formula	case	method	remark	result
W(110) (clean surface)	reaction Y(MeCp)3 → C18H20Y* + H* (by C-H scission; Y(MeCp)3 = tris(methylcyclopentadienyl)yttrium) at a full inhibitor layer of (dimethylamino)trimethylsilane (bound by SiMe3(NMe2) → SiC5H14N* + ½ H2; 2.0 per nm²), 1.48 nm² cell	r²SCAN+rVV10	the inhibitors move aside, over an unknown barrier	Bader charge on the reacting C atom in the transition state -0.20 e; Bader charge on the reacting H atom in the transition state -0.19 e
Cu(111) (clean surface)	reaction C6H9* + H2 → BuCCH + H* at a full inhibitor layer of 1-hexyne (bound by BuCCH → C6H9* + ½ H2; 6.1 per nm²), 1.48 nm² cell	r²SCAN+rVV10	-	Bader charge on the reacting C atom in the transition state -0.13 e
bare TiN(100)	reaction Ru(EtCp)2 → C14H17Ru* + H* (by C-H scission, on the surface's metal atoms; Ru(EtCp)2 = bis(ethylcyclopentadienyl)ruthenium) at a full inhibitor layer of (dimethylamino)dimethyl(octyl)silane (bound by SiMe2(nOct)(NMe2) → SiC12H28N* + ½ H2; 1.1 per nm²), 1.78 nm² cell	r²SCAN+rVV10	-	Bader charge on the reacting C atom in the transition state -0.28 e; Bader charge on the reacting H atom in the transition state -0.19 e
Ru(0001) (clean surface)	reaction Ru(EtCp)2 → C14H17Ru* + H* (by C-H scission; Ru(EtCp)2 = bis(ethylcyclopentadienyl)ruthenium) at a full inhibitor layer of 1,3-diisopropylimidazol-2-ylidene (bound by IiPr → C9H15N2* + ½ H2; 1.9 per nm²), 1.57 nm² cell	r²SCAN+rVV10	-	Bader charge on the reacting C atom in the transition state -0.17 e; Bader charge on the reacting H atom in the transition state -0.03 e
Mo(110) (clean surface)	reaction Mo(cht)(CO)3 → Mo(cht)(CO)2* + CO* (Mo(cht)(CO)3 = tricarbonyl(cycloheptatriene)molybdenum) at a full inhibitor layer of aniline (bound by aniline → C6H6N* + ½ H2; 2.6 per nm²), 1.54 nm² cell	r²SCAN+rVV10	-	Bader charge on the reacting C atom in the transition state 0.31 e
Co(0001) (clean surface)	reaction Ru(tmm)(CO)3 → C7H5O3Ru* + H* (by C-H scission; Ru(tmm)(CO)3 = tricarbonyl(trimethylenemethane)ruthenium) at a full inhibitor layer of butylphosphonic acid (bound by BuPO3H2 → PC4H10O3* + ½ H2; 5.4 per nm²), less one molecule per cell,, 1.47 nm² cell	r²SCAN+rVV10	an unconfirmed saddle; the inhibitors move aside, over an unknown barrier	Bader charge on the reacting C atom in the transition state -0.41 e; Bader charge on the reacting H atom in the transition state -0.06 e
bare Rh(111)	reaction Ru(EtCp)2 → C14H17Ru* + H* (by C-H scission; Ru(EtCp)2 = bis(ethylcyclopentadienyl)ruthenium), 0.99 nm² cell	r²SCAN+rVV10	crowded by its periodic images; r2SCAN+rVV10's magnetism here may be an artefact	Bader charge on the reacting C atom in the transition state -0.18 e; Bader charge on the reacting H atom in the transition state 0.01 e
Ta(110) (clean surface)	reaction Ru(tmm)(CO)3 → C7H5O3Ru* + H* (by C-H scission; Ru(tmm)(CO)3 = tricarbonyl(trimethylenemethane)ruthenium), 1.23 nm² cell	r²SCAN+rVV10	-	Bader charge on the reacting C atom in the transition state -0.64 e; Bader charge on the reacting H atom in the transition state -0.22 e